First-principles data

Within r2SCAN meta-GGA, Hf$_{27}$Zr$_{26}$MoN$_{54}$ (hafnium zirconium molybdenum nitride) in P-1 is found to have a magnetic moment per atom of 0.00 μB/atom.